LDA on r²SCAN+rVV10 geometries gives a Pca2_1 HfO2 (001) slab in vacuum (6 cation layers) (polar axis c, 1×2 cell, with 2 × (OH⁻ added on the positive face and H⁺ added on the negative face), doped with 1 La for Hf and 1 F for O per 52 Å² cell, dopants in the outermost cation layer at the polarization's negative face) (remark: not checked against measurements; sensitive to the arrangement of H) a change in vacuum-level discontinuity on dopant incorporation (surface with positive polarization charge minus surface with negative polarization charge) of 0.21 eV.